Simulation summary

dried amorphous SiO2, with strained, exposed Si and 1.4 free OH per nm², reaction [C4H9S]* + Ru(tmm)(CO)3 → [C4H9S]Ru(tmm)(CO)2* + CO (Ru(tmm)(CO)3 = tricarbonyl(trimethylenemethane)ruthenium) at a full inhibitor layer of butanethiol (bound by BuSH → C4H9S* + H*; 0.7 per nm²), 1.45 nm² cell by r2SCAN+rVV10 (remark: not checked against measurements; an unconfirmed saddle; one patch of a glass that a learned potential made; the slab has a lower form) => transition-state energy (relative to the separated reactants) 1.13 eV